DFT results

Crystal  Symmetry  Functional  Result
LaCo9Ga4  I4/mcm  DFT-r2SCAN  nearest neighbours (Co–Co) 2.35 Å; nearest neighbours (Co–Ga) 2.43 Å; nearest neighbours (La–Ga) 3.28 Å
intermetallic Fe3Pd12Pt  P4/mmm, no. 123  DFT-r2SCAN  nearest neighbours (Fe–Pd) 2.68 Å; nearest neighbours (Pd–Pd) 2.71 Å; nearest neighbours (Pd–Pt) 2.74 Å
Fr2RbEuCl6  R-3m  r2SCAN+rVV10  nearest neighbours (Eu–Cl) 2.67 Å; nearest neighbours (Rb–Cl) 3.10 Å; nearest neighbours (Fr–Cl) 3.70 Å
intermetallic ZnGa12Al6  R-3, no. 148  DFT-r2SCAN  nearest neighbours (Ga–Al) 2.66 Å; nearest neighbours (Zn–Al) 2.77 Å
Hf2MoRu5B2  P4/mbm  DFT-r2SCAN  nearest neighbours (Ru–B) 2.21 Å; nearest neighbours (Mo–Ru) 2.63 Å; nearest neighbours (Hf–B) 2.69 Å
Sc2Mo4In3C3 (scandium molybdenum indium carbide)  C2/c, no. 15  DFT-r2SCAN  nearest neighbours (Mo–C) 2.09 Å; nearest neighbours (Sc–C) 2.28 Å; nearest neighbours (In–In) 2.98 Å
Ba2Pd3In6  P-62m  DFT-r2SCAN  nearest neighbours (Pd–In) 2.73 Å; nearest neighbours (Ba–In) 3.49 Å
intermetallic CaRhSn  P4/nmm, no. 129  DFT-r2SCAN  nearest neighbours (Rh–Sn) 2.67 Å; nearest neighbours (Ca–Rh) 3.11 Å
Rh2NiSb  Pmmn  DFT-r2SCAN  nearest neighbours (Rh–Ni) 2.65 Å; nearest neighbours (Rh–Sb) 2.68 Å
intermetallic RuSn2  I4/mcm, no. 140  DFT-r2SCAN  nearest neighbours (Ru–Sn) 2.79 Å
HoTl3  Pm-3m  DFT-r2SCAN  nearest neighbours (Ho–Tl) 3.33 Å
WFeO3F2  Cmcm, no. 63  r2SCAN+U  nearest neighbours (W–O) 1.75 Å; nearest neighbours (Fe–O) 1.97 Å; nearest neighbours (W–F) 2.12 Å